DFT results

In at the Σ13 (431)[1̄11] symmetric tilt grain boundary in bcc Mo, area per solute atom of 1.01 nm² | DFT (r2SCAN) (remark: not checked against measurements) | surface segregation energy from a substitutional site in bulk Mo, solute at its most stable site on either fracture surface (negative if bound): -2.46 eV